Calculations on monoclinic Ag5TiS4 (No. 8) with r²SCAN+rVV10 yield a density of 5.87 g/cm³, an energy above competing phases of 46 meV/atom, a cohesive energy of 3.78 eV/atom and a states at Fermi level of 0.06 per eV per atom.
With r²SCAN+rVV10, we obtain for monoclinic manganese(II) phosphide (No. 12) a density of 5.64 g/cm³, a cohesive energy of 4.07 eV/atom and a states at Fermi level of 0.464 per eV per atom. In the lab, Mn3P2 (phase not stated) shows a density of 5.12 g/cm³ (291 K).
With r²SCAN+U, we obtain for monoclinic Ni2IrO5 (No. 9) a density of 7.74 g/cm³ and an energy above competing phases of 70 meV/atom.
With r²SCAN+U, we obtain for monoclinic NiCoIr2O6 (No. 11) a density of 9.22 g/cm³ and an energy above competing phases of 158 meV/atom.
Calculations on cubic dicalcium germanide (No. 225) with r2SCAN yield a density of 2.75 g/cm³ and a cohesive energy of 3.41 eV/atom.
With r2SCAN, we obtain for K5BaNb6O18 (Immm) a density of 5.04 g/cm³, an energy above competing phases of 1 meV/atom, a cohesive energy of 6.05 eV/atom and a states at Fermi level of 0.14 per eV per atom.
Calculations on monoclinic In3NbS6 (No. 12) with r²SCAN+rVV10 yield a density of 4.66 g/cm³, an energy above competing phases of 12 meV/atom and a cohesive energy of 4.22 eV/atom.
Calculations on tetragonal Zn3AlAs3 (No. 119) with r²SCAN+rVV10 yield a density of 5.11 g/cm³, an energy above competing phases of 15 meV/atom and a cohesive energy of 2.87 eV/atom.
With r2SCAN, we obtain for orthorhombic Ca3LaMnBi5 (No. 38) a density of 7.00 g/cm³, an energy above competing phases of 63 meV/atom, a cohesive energy of 3.26 eV/atom and a states at Fermi level of 0.34 per eV per atom.
With r2SCAN, we obtain for monoclinic Zn3Sb2As4 (No. 4) a density of 5.43 g/cm³, an energy above competing phases of 3 meV/atom and a cohesive energy of 2.51 eV/atom.
With r²SCAN+U, we obtain for monoclinic Ni2O(AsO4) (No. 15) a density of 5.10 g/cm³ and a states at Fermi level of 0.073 per eV per atom.
With r2SCAN, we obtain for K3NaRu2O8 (C2/c) a density of 3.39 g/cm³, an energy above competing phases of 21 meV/atom and a cohesive energy of 4.25 eV/atom.
With r2SCAN, we obtain for o-zirconium(IV) nitride a density of 6.30 g/cm³, an energy above competing phases of -28 meV/atom and a cohesive energy of 6.98 eV/atom. When Zr3N4 (cubic (c-Zr3N4), I-43d) is measured, the density is 7.15 g/cm³.
Calculations on orthorhombic cesium strontium iodide (No. 62) with r2SCAN yield a density of 4.33 g/cm³, an energy above competing phases of 35 meV/atom and a cohesive energy of 3.13 eV/atom. In experiments on CsSrI3 (Cmcm), the density is 4.25 g/cm³ (single crystal, Eu-doped).
Calculations on triclinic Ca2Fe3IrGe4 (No. 1) with r2SCAN yield a density of 7.00 g/cm³, an energy above competing phases of 43 meV/atom, a cohesive energy of 4.49 eV/atom and a states at Fermi level of 0.45 per eV per atom.
With r²SCAN+rVV10, we obtain for monoclinic Bi3Sb5Te2Se7S3 (No. 11) a density of 5.99 g/cm³, an energy above competing phases of 39 meV/atom and a cohesive energy of 3.03 eV/atom.
With r2SCAN, we obtain for orthorhombic SrNi4Si (No. 63) a density of 6.49 g/cm³, an energy above competing phases of 103 meV/atom, a cohesive energy of 4.41 eV/atom and a states at Fermi level of 0.65 per eV per atom.
With r2SCAN, we obtain for Li23PdTe12 (Pmm2) a density of 3.63 g/cm³, an energy above competing phases of 31 meV/atom, a cohesive energy of 3.01 eV/atom and a states at Fermi level of 0.12 per eV per atom.
Calculations on tetragonal Cu5TeS4 (No. 119) with r²SCAN+rVV10 yield a density of 5.20 g/cm³, an energy above competing phases of 18 meV/atom, a cohesive energy of 3.78 eV/atom and a states at Fermi level of 0.81 per eV per atom.
With r²SCAN+U, we obtain for monoclinic Ni3MoO6 (No. 5) a density of 5.66 g/cm³ and an energy above competing phases of 150 meV/atom.
Calculations on monoclinic V4Si (No. 15) with r2SCAN yield a density of 5.98 g/cm³, an energy above competing phases of 0 meV/atom, a cohesive energy of 5.09 eV/atom and a states at Fermi level of 1.26 per eV per atom.
Calculations on tetragonal AgBI4 (No. 82) with r2SCAN yield a density of 4.68 g/cm³ and a cohesive energy of 2.51 eV/atom.
Calculations on tetragonal La2AlWN5 (No. 107) with r2SCAN yield a density of 7.23 g/cm³, an energy above competing phases of 263 meV/atom, a cohesive energy of 6.01 eV/atom and a states at Fermi level of 0.12 per eV per atom.
Calculations on rhombohedral tin carbide (No. 148) with r²SCAN+rVV10 yield a density of 5.75 g/cm³, an energy above competing phases of 71 meV/atom, a cohesive energy of 5.52 eV/atom and a states at Fermi level of 0.27 per eV per atom.
Calculations on trigonal Cu5AlO3S (No. 164) with r²SCAN+rVV10 yield a density of 5.59 g/cm³, an energy above competing phases of 100 meV/atom and a cohesive energy of 4.68 eV/atom.
Calculations on rhombohedral CaSn2Se4F2 (No. 166) with r2SCAN yield a density of 5.03 g/cm³, an energy above competing phases of 36 meV/atom and a cohesive energy of 3.94 eV/atom.
Calculations on tetragonal Sc2ZrCoPd8 (No. 123) with r2SCAN yield a density of 9.69 g/cm³, an energy above competing phases of 38 meV/atom, a cohesive energy of 5.05 eV/atom and a states at Fermi level of 0.27 per eV per atom.
With r2SCAN, we obtain for orthorhombic Hf4PtSi5 (No. 59) a density of 10.73 g/cm³, an energy above competing phases of 43 meV/atom, a cohesive energy of 6.27 eV/atom and a states at Fermi level of 0.26 per eV per atom.
With r2SCAN, we obtain for tetragonal Sr4CoN3 (No. 131) a density of 4.29 g/cm³, an energy above competing phases of 37 meV/atom, a cohesive energy of 3.93 eV/atom and a states at Fermi level of 0.27 per eV per atom.
Calculations on triclinic SnWSe5 (No. 1) with r²SCAN+rVV10 yield a density of 6.64 g/cm³, an energy above competing phases of 29 meV/atom, a cohesive energy of 4.05 eV/atom and a states at Fermi level of 0.03 per eV per atom.
With r2SCAN, we obtain for orthorhombic HfFeB2 (No. 62) a density of 10.37 g/cm³, an energy above competing phases of 161 meV/atom, a cohesive energy of 6.49 eV/atom and a states at Fermi level of 0.17 per eV per atom.
With r²SCAN+rVV10, we obtain for BiSeO2 (P1) a density of 7.36 g/cm³, an energy above competing phases of 24 meV/atom and a cohesive energy of 3.78 eV/atom.